[r2SCAN+rVV10] quadruple perovskite SrFe4Cu3O12 [Im-3], neutral Fe-on-Cu antisite, 40-atom cell, from the pure elements (remark: doubtful): formation energy = -1.7 eV
[optB88-vdW] Hf2GeSb [P63/mmc], neutral Ge vacancy, 32-atom cell, from the pure elements (remark: doubtful: it includes the strain energy of another functional's geometry): formation energy = 3.3 eV
[HSE06+D3(BJ)] Mo2S8TiW [#25], neutral Mo vacancy (VMo) (site 1 of 2), relative to the pure elements, supercell of 24 atoms (remark: doubtful: it includes the strain energy of another functional's geometry): formation energy = 7.8 eV
[DFT-PBEsol] AlCu3Sc2 [#194], neutral Al vacancy (VAl), relative to the pure elements, supercell of 36 atoms: formation energy = 2.7 eV